Simulation summary

Crystal & Space group & Case & Method & Remark & Result \\
\hline
orthorhombic Cu5Au (100) & Cmmm & 5.5 Å thin film & r²SCAN & - & surface energy 1.61 J/m² \\
hexagonal InYO3 & P63cm & molybdenum substitutional on indium (Mo_In), 1 out of 6 & GGA-PBEsol & - & substitution energy 1.09 eV \\
monoclinic AlGa2P3 (010) & Cc & 17.3 Å thin film & DFT-LDA & - & ionization potential 5.51 eV \\
triclinic BiAg6SbS4Se4 & P1 & - & PET-MAD-S 1.6 (machine-learned potential) & - & transverse speed of sound in a polycrystal 1.256 km/s; elastic Debye temperature 142.4 K \\
hexagonal ZnAuHf4C2 & P-6m2 & neutral vacancy on the zinc sublattice (V_Zn), 32-atom host supercell, chemical potentials taken from the elemental phases & r²SCAN & - & formation energy 1.88 eV \\
cubic InCoIrSc (110) & F-43m & 4.4 Å thin film & vdW-DF & doubtful & density of states within about 0.2 eV of the Fermi level 1.086 states/eV per atom \\
Hf3RuPd2 & P4/mmm & (110) surface, 9.0 Å film & HSE & doubtful: it includes the strain energy of another functional's geometry & surface energy 1.66 J/m² \\
hexagonal Nb3S4 & P63/m & bromine substitutional on sulfur (Br_S) (6-fold site), 1 out of 16 & MACE-MPA-0 (machine-learned potential) & - & substitution energy 1.95 eV \\
tetragonal ZrHf2C3 (100) & I4/mmm & 9.8 Å thin film & r2SCAN+SOC & - & density of states within about 0.2 eV of the Fermi level 0.253 states/eV per atom \\
hexagonal GaAuCr4C2 & P-6m2 & selenium substitutional on carbon (Se_C), 1 out of 8 & HSEsol & - & net spin moment of the cell 34.96 μB; largest spin moment on one atom 2.957 μB \\
ScGa3Al3N7 & R3m & - & MACE-MPA-0 (machine-learned potential) & - & elastic constant C44 109.4 GPa; Poisson's ratio (Hill average) 0.259 \\
palmierite-type Nb2Ba3O8 & - & hafnium substitutional on barium (Hf_Ba) (4-fold site), 1 out of 6 & MACE-MPA-0 (machine-learned potential) & - & substitution energy 3.30 eV \\